DFT results

Crystal & Case & Method & Remark & Result \\
\hline
Si(111):H with one H per top Si & etch step (*Si)SiI3 + I(g) → *Si• + SiI4(g) (I• breaking the last Si-Si back bond; once the site has reacted with 2 HI), 1.15 nm^2 surface supercell & HSE06-D3(BJ)//r2SCAN+rVV10 & not checked against measurements; other bonds change too; the path was followed in a higher electronic state; without the halogen atom's spin-orbit coupling & reaction energy from the separated reactants to the adsorbed products, before desorption -1.90 eV \\
CH$_{3}$OH* → CH$_{3}$O* + H* on Mo(321) already carrying 3.0 × 10¹⁴ (CH$_{3}$)$_{3}$CN/cm² & cell cross-section 1.67 nm^2 & rev-vdW-DF2 & this method missed its lab check on clean surfaces' barriers; the layer has a lower arrangement that the search missed; the search may have missed a lower arrangement of the layer; the clean surface's cell may differ in width & E$_{TS}$(covered) − E$_{TS}$(clean), both relative to the gas phase 0.20 eV \\
carbon-doped InAlP$_{2}$ (P-4m2) containing 3.4×10²⁰ cm⁻³ of substitutional C_In (3.12% of that sublattice) & ordered alloy, periodic neutral dopants, undoped r2SCAN lattice, site symmetry m, no SOC & LAK on r2SCAN geometries & not checked against measurements; another form is close in energy, and other methods may prefer it & theoretical mean energy of the lowest minority-channel dopant-induced gap band relative to the valence-band maximum 1.61 eV; theoretical lower band edge of the lowest impurity band in the minority-spin channel inside the gap, above the valence-band top 1.52 eV; theoretical lowest spin-minority gap impurity band, upper edge above the VBM 1.64 eV; filling of the lowest minority-spin dopant-induced band in the energy gap 0.0 %; percentage of the lowest minority-spin impurity band in the gap residing on C 37 %; projection of the lowest minority-spin in-gap impurity band onto the atoms adjacent to C 20 % \\
clean Rh(111) & C atom (in CH3Al; bonded to 3 H and Al) of the adsorbed product of the step AlMe2* → AlMe* + Me* (earlier: AlMe3 monomer dissociates at its bond to Me), coverage 1.01 × 10¹⁴ cm⁻² & RPBE ΔSCF on r2SCAN+rVV10 geometries & not checked against measurements; the product may have lower forms & vacuum-referenced C 1s BE shift (adsorbate-free substrate's work function added) from the vapor-phase AlMe3 value for C with bonds to 3 H and Al -0.88 eV \\